| Crystal | Case | Theory | Remark | Result |
|---|---|---|---|---|
| Si0.5Ge0.5(100)-(2×1), with one H on each dimer atom, then modified (H replaced by Cl: 4.9 per nm²) | recoil ejection of SiCl from the surface, kick along the outward normal to the group SiCl as a whole, which has 3 Si-Ge bonds to the surface and whose Si lies 2.03 Å below the highest atom, 1.22 nm² cell at 0 K | r²SCAN | Bader's method divides the host's own bonds unreliably | Bader charge of the kicked Si (before the kick) 1.00 e; mean Bader charge of the Ge bonded to it (before the kick) -0.11 e |
| H-terminated Si(110) (one H per surface Si) after addition of 2.4 HF per nm² | recoil ejection of SiF3 from the surface, SiF₃ with 1 Si-Si bond to the surface given a translational kick straight out along the normal, its Si starting 0.95 Å under the highest atom, in a 1.25 nm² cell at 0 K | r²SCAN | Bader's method divides the host's own bonds unreliably | Bader charge of the kicked Si (before the kick) 2.12 e; mean Bader charge of the Si bonded to it (before the kick) 0.78 e |